Computed values

Task: estimate the r2SCAN, for the best-conducting or the mean polarisation result for 2H-tantalum disulfide.
Answer: lowest plasmon energy ħω_p (highest-conductivity or averaged polarization) 1.12 eV

Q: What does r2SCAN, for the best-conducting or the mean polarisation give for tetragonal Hf₃Si₂ (P4/mbm, #127) (remark: above a zero of ε1 at 1.18 eV that is too damped to count)?
A: The lowest plasmon energy ħω_p (highest-conductivity or averaged polarization) is 18.75 eV.

Task: estimate the r2SCAN+rVV10, for the best-conducting or the mean polarisation result for Sc5S7 (C2/m) (remark: above a zero of ε1 at 1.03 eV that is too damped to count).
Answer: lowest plasmon energy ħω_p (highest-conductivity or averaged polarization) 19.58 eV

Task: estimate the r2SCAN, for the best-conducting or the mean polarisation result for orthorhombic HoCoSn (Pnma, #62) (remark: above a zero of ε1 at 0.16 eV that is too damped to count).
Answer: lowest plasmon energy ħω_p (highest-conductivity or averaged polarization) 14.87 eV

Task: estimate the PBEsol, for the best-conducting or the mean polarisation result for AgZn5 (P-62m) (wavelength: 1064, thickness: 10).
Answer: lowest plasmon energy ħω_p (highest-conductivity or averaged polarization) 11.54 eV

Task: estimate the r2SCAN, for the best-conducting or the mean polarisation result for NiCr2Te4 (Fd-3m) (remark: above a zero of ε1 at 1.12 eV that is too damped to count).
Answer: lowest plasmon energy ħω_p (highest-conductivity or averaged polarization) 17.25 eV

Q: What does r2SCAN+rVV10, for the best-conducting or the mean polarisation give for monoclinic Mn₅C₂ (C2/c, #15) (remark: above a zero of ε1 at 0.29 eV that is too damped to count)?
A: The lowest plasmon energy ħω_p (highest-conductivity or averaged polarization) is 19.40 eV.

Q: What does r2SCAN+rVV10, for the best-conducting or the mean polarisation give for Y5Bi4Se (R-3m) (remark: above a zero of ε1 at 0.82 eV that is too damped to count)?
A: The lowest plasmon energy ħω_p (highest-conductivity or averaged polarization) is 15.09 eV.

Task: estimate the r2SCAN, for the best-conducting or the mean polarisation result for Ba6Sb3O2 (I4/mmm).
Answer: lowest plasmon energy ħω_p (highest-conductivity or averaged polarization) 0.98 eV

Task: estimate the r2SCAN+rVV10, for the best-conducting or the mean polarisation result for hexagonal Hf₂Sn (P6₃/mmc, #194) (remark: above a zero of ε1 at 1.97 eV that is too damped to count).
Answer: lowest plasmon energy ħω_p (highest-conductivity or averaged polarization) 16.63 eV

Task: estimate the r2SCAN, for the best-conducting or the mean polarisation result for La2N (R-3m) (wavelength: 633, thickness: 10) (remark: above a zero of ε1 at 2.80 eV that is too damped to count).
Answer: lowest plasmon energy ħω_p (highest-conductivity or averaged polarization) 11.62 eV

Task: estimate the r2SCAN, for the best-conducting or the mean polarisation result for orthorhombic YPdGa (Pnma, #62) (remark: above a zero of ε1 at 2.45 eV that is too damped to count).
Answer: lowest plasmon energy ħω_p (highest-conductivity or averaged polarization) 13.25 eV

Q: What does r2SCAN+rVV10, for the best-conducting or the mean polarisation give for hexagonal Ni₂BiTe (P6̄m2, #187) (remark: above a zero of ε1 at 7.30 eV that is too damped to count)?
A: The lowest plasmon energy ħω_p (highest-conductivity or averaged polarization) is 17.02 eV.

Q: What does r2SCAN, for the best-conducting or the mean polarisation give for orthorhombic Ag₂CdIn (Pmm2, #25)?
A: The lowest plasmon energy ħω_p (highest-conductivity or averaged polarization) is 8.85 eV.

Task: estimate the r2SCAN, for the best-conducting or the mean polarisation result for orthorhombic HfTi₂C₃ (Immm, #71) (remark: above a zero of ε1 at 0.89 eV that is too damped to count).
Answer: lowest plasmon energy ħω_p (highest-conductivity or averaged polarization) 16.52 eV

Task: estimate the r2SCAN+rVV10, for the best-conducting or the mean polarisation result for tetragonal Ti₄CoSb₂ (I4/mcm, #140) (remark: above a zero of ε1 at 0.25 eV that is too damped to count).
Answer: lowest plasmon energy ħω_p (highest-conductivity or averaged polarization) 17.46 eV

Q: What does r2SCAN, for the best-conducting or the mean polarisation give for Ho5NiPb3 (P63/mcm) (remark: above a zero of ε1 at 0.90 eV that is too damped to count)?
A: The lowest plasmon energy ħω_p (highest-conductivity or averaged polarization) is 12.95 eV.

Q: What does r2SCAN, for the best-conducting or the mean polarisation give for B27 titanium monosilicide (remark: above a zero of ε1 at 0.28 eV that is too damped to count)?
A: The lowest plasmon energy ħω_p (highest-conductivity or averaged polarization) is 18.93 eV.

Q: What does r2SCAN, for the best-conducting or the mean polarisation give for rhombohedral Ti₄WC₅ (R3̄m, #166) (remark: above a zero of ε1 at 0.47 eV that is too damped to count)?
A: The lowest plasmon energy ħω_p (highest-conductivity or averaged polarization) is 12.51 eV.

Q: What does r2SCAN, for the best-conducting or the mean polarisation give for Hf4FeN2 (Cmcm) (remark: above a zero of ε1 at 2.06 eV that is too damped to count)?
A: The lowest plasmon energy ħω_p (highest-conductivity or averaged polarization) is 13.69 eV.

Q: What does r2SCAN+rVV10, for the best-conducting or the mean polarisation give for trigonal Fe₂Zn (P3̄m1, #164) (remark: above a zero of ε1 at 5.23 eV that is too damped to count)?
A: The lowest plasmon energy ħω_p (highest-conductivity or averaged polarization) is 15.35 eV.

Task: estimate the r2SCAN, for the best-conducting or the mean polarisation result for cubic NiCu₇ (Fm3̄m, #225) (remark: above a zero of ε1 at 4.65 eV that is too damped to count).
Answer: lowest plasmon energy ħω_p (highest-conductivity or averaged polarization) 10.63 eV

Task: estimate the r2SCAN, for the best-conducting or the mean polarisation result for hexagonal Zr₄InC₃ (P6₃/mmc, #194) (remark: above a zero of ε1 at 0.99 eV that is too damped to count).
Answer: lowest plasmon energy ħω_p (highest-conductivity or averaged polarization) 15.85 eV

Task: estimate the r2SCAN, for the best-conducting or the mean polarisation result for tetragonal MnCo₅Ga₂ (I4/mmm, #139) (remark: above a zero of ε1 at 2.86 eV that is too damped to count).
Answer: lowest plasmon energy ħω_p (highest-conductivity or averaged polarization) 16.42 eV

Task: estimate the r2SCAN, for the best-conducting or the mean polarisation result for hexagonal MnAl₂Si (P6₃/mmc, #194) (remark: above a zero of ε1 at 1.33 eV that is too damped to count).
Answer: lowest plasmon energy ħω_p (highest-conductivity or averaged polarization) 19.46 eV

Q: What does r2SCAN+rVV10, for the best-conducting or the mean polarisation give for orthorhombic LiLa₃Se₄ (Cmmm, #65)?
A: The lowest plasmon energy ħω_p (highest-conductivity or averaged polarization) is 1.57 eV.

Q: What does r2SCAN, for the best-conducting or the mean polarisation give for monoclinic InZr₂Te₄ (C2/m, #12)?
A: The lowest plasmon energy ħω_p (highest-conductivity or averaged polarization) is 0.73 eV.

Q: What does r2SCAN+rVV10, for the best-conducting or the mean polarisation give for Ba6Bi3O2 (I4/mmm)?
A: The lowest plasmon energy ħω_p (highest-conductivity or averaged polarization) is 1.01 eV.

Task: estimate the r2SCAN, for the best-conducting or the mean polarisation result for tetragonal Ti₄O₅ (I4/m, #87) (wavelength: 633, thickness: 10).
Answer: lowest plasmon energy ħω_p (highest-conductivity or averaged polarization) 3.60 eV

Q: What does r2SCAN, for the best-conducting or the mean polarisation give for FeB-type hafnium monoboride (Pnma, #62) (remark: above a zero of ε1 at 1.73 eV that is too damped to count)?
A: The lowest plasmon energy ħω_p (highest-conductivity or averaged polarization) is 20.71 eV.

Task: estimate the r2SCAN, for the best-conducting or the mean polarisation result for orthorhombic HoAlGe (Cmcm, #63) (remark: above a zero of ε1 at 0.80 eV that is too damped to count).
Answer: lowest plasmon energy ħω_p (highest-conductivity or averaged polarization) 15.69 eV

Q: What does r2SCAN+rVV10, for the best-conducting or the mean polarisation give for cubic In₃S₄ (P4̄3m, #215)?
A: The lowest plasmon energy ħω_p (highest-conductivity or averaged polarization) is 1.28 eV.